DFT results

We ran LDA on triclinic ordered Mg0.75Zn0.25Se0.75Te0.25 (No. 1) and found that its calculated band gap is 1.68 eV.
We ran r2SCAN on the monoclinic HgP4(010) surface (No. 14) (film 7.8 angstroms in thickness) and found that its ionization energy is 5.08 eV.
When a sheet of MoWS4 (Cm) (2 layers) is calculated with PET-OMat-S+D3(BJ) (machine-learned potential), the cleavage energy is 0.52 J/m2.
We ran PBE on the orthorhombic nickel monosilicide(100) surface (No. 62) (film 7.7 angstroms in thickness) and found that its surface energy is 2.07 J/m2.
We ran WC on the (11-20) surface of AuAg (R-3m) (4.4 Å film) and found that its density of states within about 0.2 eV of the Fermi level is 0.276 states/eV per atom.
We ran PBE on the (11-20) surface of InGaNAs (R3m) (5.6 Å film) (remark: doubtful: it includes the strain energy of another functional's geometry) and found that its surface energy is 0.63 J/m2.
When a sheet of MoSeTe (P63mc) (1 layer) is calculated with HSEsol (remark: doubtful), the electron affinity is 4.11 eV.
When a sheet of monoclinic GaTe (C2/m) (1 layer) is calculated with LDA, the hole mass (harmonic mean over directions) is 0.327 m_e.
When a (10-10) slab of hexagonal Mg2Sn (dimagnesium stannide) (No. 189) (film 14.6 angstroms in thickness) is calculated with LDA, the mean distance to the nearest neighbour is 3.021 Å, the distance between the film's outermost nuclei is 12.64 Å and the shortest distance between two atoms is 2.957 Å.
We ran PBE+D3(BJ) on a sheet of As2Te3 (C2/m) (1 layer) and found that its electron affinity is 4.04 eV.
When a sheet of rhombohedral BiSbTe3 (No. 160) (2-layer-thick film) is calculated with PBE+D3(BJ) (remark: doubtful), the ionization energy is 4.83 eV.
When the rhombohedral Ag2Al5(11-20) surface (No. 166) (film 4.3 angstroms in thickness) is calculated with r2SCAN, the work function is 4.26 eV.